Calculated properties

| crystal | space group | method | result |
|---|---|---|---|
| KLiBaH4 | Cmcm, no. 63 | r2SCAN + SOC | valence-band spin-splitting energy 0.00 meV; spin-splitting coefficient αVB 0.00 eV Å; magnitude of the conduction-band spin splitting 0.00 meV; conduction-band spin-splitting coefficient α 0.00 eV Å |
| thulium nickel borocarbide | I4/mmm, no. 139 | r²SCAN | electron occupation of the 2p subshell per carbon atom 3.4; DOS-weighted average of E − EF over occupied C 2p states -5.18 eV |